Simulation summary

According to HSE06, a kesterite Cu2BeSnSe4(103) slab (top layer Se, then Be, from the bulk band edges) has an electron affinity of 4.50 eV.
According to HSE06, a monoclinic cesium hydrogen sulfate(010) slab (P2_1/c, #14) (top layer half a layer of O, then O, from the bulk band edges) has an electron affinity of 0.91 eV.
According to HSE06, a monoclinic lithium azide(100) slab (C2/m, #12) (top layer N, then LiN, from the bulk band edges) has an electron affinity of 1.77 eV.
According to r2SCAN+rVV10, an orthorhombic Hg2CdS3(110) slab (Cmc2_1, #36) (top layer HgCdS2, then HgCdS2, from the bulk band edges) has an electron affinity of 5.36 eV.